{"compound": "B2H6", "space_group": "Cmce", "method": "r2SCAN+D4", "density [g/cm³]": 0.60, "energy above competing phases [meV/atom]": 12, "observed": "B2H6 (phase not stated): density = 0.577 g/cm³ (90 K, solid)"}
{"compound": "Rb3CoO3Br", "space_group": "P63/m", "method": "r2SCAN+U", "volume [Å³/atom]": 23.6}
{"compound": "Ca3As2", "space_group": "P-4m2", "method": "r2SCAN+rVV10", "volume [Å³/atom]": 27.8}
{"compound": "ZnNi4Sc", "space_group": "F-43m, No. 216", "method": "DFT-r2SCAN", "net magnetic moment [μB/atom]": 0.00}
{"compound": "NbAuI6", "space_group": "P-31c, No. 163", "method": "r2SCAN+rVV10", "lowest optical vibration at Γ [cm⁻¹]": -17, "highest vibration at Γ, without the longitudinal shift [cm⁻¹]": 200}
{"compound": "dittmarite-type KMgPO4·H2O", "method": "DFT-HSE06", "calculated least direct gap [eV]": 6.97}
{"compound": "RbAs", "space_group": "P21/c, No. 14", "system": "start: r²SCAN", "method": "G0W0 from r2SCAN", "least direct gap by G0W0 from r2SCAN [eV]": 1.76, "excess of the least direct gap over the band gap by G0W0 from r2SCAN [eV]": 0.07}
{"compound": "Fe2Co3F15", "space_group": "P-1, No. 2", "method": "r2SCAN+U", "volume [Å³/atom]": 13.8}
{"compound": "NaCuSe", "space_group": "P63/mmc", "system": "gap: HSE06, wavelength: 808, thickness: 500", "method": "r2SCAN with independent particles and HSE06's gap", "spread of the onset of absorption between polarisations [eV]": 2.69, "absorption coefficient at 808 nm [per μm]": 5.37, "limiting solar efficiency of a film 500 nm thick [%]": 33.0, "electronic permittivity by independent particles": 6.70}
{"compound": "Heusler SnVNi2", "space_group": "Fm-3m, No. 225", "method": "DFT-PBEsol", "formation energy [eV/atom]": -0.14}
{"compound": "MnF4", "space_group": "C2, No. 5", "method": "r2SCAN+U", "density [g/cm³]": 3.84, "energy above competing phases [meV/atom]": 8}
{"compound": "Cr2NaF6", "space_group": "P1, No. 1", "method": "r2SCAN+U", "density [g/cm³]": 3.42, "energy above competing phases [meV/atom]": 32}